DFT results

beta-FeB (Pnma), +2.4% biaxial strain in the (001) plane by DFT-PBE -> longest distance from B to its first shell of neighbours 1.812 Å, strain normal to the (001) plane -1.687 %
AlB7N8 (#44) by PBE+D3(BJ) -> longest distance from B to its first shell of neighbours 1.512 Å
Ni4B3 (C2/c), -1.5% biaxial strain in the (100) plane by DFT-PBE -> longest distance from B to its first shell of neighbours 2.148 Å, strain normal to the (100) plane 1.143 %
Al3B5As8 (#6), under 6 GPa by rev-vdW-DF2 -> longest distance from B to its first shell of neighbours 2.142 Å, change in volume -8.097 %
Fe3CoB2 (Fmm2), +1.6% biaxial strain in the (010) plane by DFT (LDA) -> longest distance from B to its first shell of neighbours 2.141 Å, strain normal to the (010) plane -1.083 %
YB3O6 (Ibam), -2.4% biaxial strain in the (100) plane by DFT-r2SCAN -> longest distance from B to its first shell of neighbours 1.455 Å, strain normal to the (100) plane 1.702 %
AlBN2 (#8), -1.6% (100) biaxial strain by DFT-PBEsol -> longest distance from B to its first shell of neighbours 1.491 Å, strain normal to the (100) plane 1.357 %
Al5B2P7 (#44), -1.5% (001) biaxial strain by DFT-PBEsol -> longest distance from B to its first shell of neighbours 2.093 Å, strain normal to the (001) plane 1.227 %
Fe3CoB4 (Pm), -2.4% uniaxial strain along [010] by DFT-PBEsol -> longest distance from B to its first shell of neighbours 1.783 Å, mean transverse strain 0.923 %
FeNi3B2 (#42) by DFT-PBE -> longest distance from B to its first shell of neighbours 2.157 Å
AlB3N4 (#25), under 1 GPa by PBE+D3(BJ) -> longest distance from B to its first shell of neighbours 1.577 Å, change in volume -3.103 %
In3BAs4 (Pm), +4.5% uniaxial strain along [010] by DFT-PBE -> longest distance from B to its first shell of neighbours 2.443 Å, mean transverse strain -1.086 %
SbBN2 (#59) by rev-vdW-DF2 -> longest distance from B to its first shell of neighbours 1.524 Å
AlB5N6 (#38), under 4 GPa by rev-vdW-DF2 -> longest distance from B to its first shell of neighbours 1.540 Å, change in volume -8.036 %
B2NP (#35), under 1 GPa by r2SCAN+D3(BJ) -> longest distance from B to its first shell of neighbours 1.548 Å, change in volume -3.397 %
CoNi2B3 (#12), under 1.5 GPa by DFT-r2SCAN -> longest distance from B to its first shell of neighbours 1.809 Å, change in volume -0.514 %
WCrB8 (#12), +1.6% (010) biaxial strain by DFT-PBEsol -> longest distance from B to its first shell of neighbours 2.321 Å, strain normal to the (010) plane -0.690 %
β-tungsten monoboride, under 10 GPa by DFT-r2SCAN -> longest distance from B to its first shell of neighbours 1.847 Å, change in volume -2.610 %
TiB (Pnma), -0.5% biaxial strain in the (001) plane by DFT (LDA) -> longest distance from B to its first shell of neighbours 1.779 Å, strain normal to the (001) plane 0.214 %